Simulation summary

We ran HSE06 hybrid DFT on the point defect Tl<sub>Al</sub> (site 3 of 3) in Al<sub>3</sub>GaInSb<sub>5</sub> in P1, No. 1 (1 in 9) (remark: doubtful: it includes the strain energy of another functional's geometry) and found that its substitution energy is 0.82 eV.
When the (100) facet of Ge<sub>2</sub>HfSc<sub>2</sub> in P4/mbm, No. 127 (10.7 Å film) is calculated with GGA-PBEsol, the electronic density of states near the Fermi level (within about 0.2 eV) is 1.290 states/eV per atom.